Calculated properties

TlIn3S5 [C2/m] by DFT-r2SCAN → density 5.38 g/cm³, energy above competing phases -7 meV/atom, cohesive energy 3.42 eV/atom
AgUBr6 [C2] by r2SCAN+rVV10 → density 5.45 g/cm³, energy above competing phases -26 meV/atom, cohesive energy 3.44 eV/atom
FeBe35Se36 [P1, no. 1] by DFT-r2SCAN → density 4.02 g/cm³, energy above competing phases 108 meV/atom, cohesive energy 3.99 eV/atom
Ti4ZnAl5 [P4/m] by DFT-r2SCAN → density 4.13 g/cm³, energy above competing phases 6 meV/atom, cohesive energy 4.25 eV/atom, states at Fermi level 0.53 per eV per atom
ZnTeF6 [R-3] by r2SCAN+rVV10 → density 4.69 g/cm³, energy above competing phases 106 meV/atom, cohesive energy 3.48 eV/atom
Ti7Zr5O24 [Pc, no. 7] by r2SCAN+rVV10 → density 5.10 g/cm³, energy above competing phases 11 meV/atom, cohesive energy 7.23 eV/atom
Ga2GeTe [I-42d, no. 122] by DFT-PBEsol → density 5.37 g/cm³, energy above competing phases -1 meV/atom
Pb2GeS4 [P21/c] by DFT-r2SCAN → density 5.49 g/cm³, energy above competing phases -8 meV/atom, cohesive energy 3.62 eV/atom
AlSrF5 [P2_1/c, no. 14] by DFT-r2SCAN → density 3.93 g/cm³, energy above competing phases -16 meV/atom, cohesive energy 5.45 eV/atom
Sc2V2C3 [C2/m] by r2SCAN+rVV10 → density 4.43 g/cm³, energy above competing phases -7 meV/atom, cohesive energy 6.60 eV/atom, states at Fermi level 0.51 per eV per atom
CoIr [P-6m2] by DFT-r2SCAN → density 16.19 g/cm³, energy above competing phases 11 meV/atom, cohesive energy 5.89 eV/atom, states at Fermi level 0.72 per eV per atom
ReNb5 [Cmmm, no. 65] by DFT-r2SCAN → density 10.42 g/cm³, energy above competing phases 5 meV/atom, cohesive energy 6.78 eV/atom, states at Fermi level 0.90 per eV per atom
Cd2Rb2TeO6 [C2/m, no. 12] by DFT-r2SCAN → density 5.60 g/cm³, energy above competing phases -29 meV/atom, cohesive energy 3.54 eV/atom
KSbO3 [Fd-3m, no. 227] by r2SCAN+rVV10 → density 4.83 g/cm³, energy above competing phases 19 meV/atom, cohesive energy 4.25 eV/atom
In7Zn8ScP8S8 [R3m, no. 160] by B3LYP → density 4.04 g/cm³, energy above competing phases 78 meV/atom
SnHf24Si7O64 [P-42m, no. 111] by DFT-r2SCAN → density 9.16 g/cm³, energy above competing phases 65 meV/atom, cohesive energy 7.40 eV/atom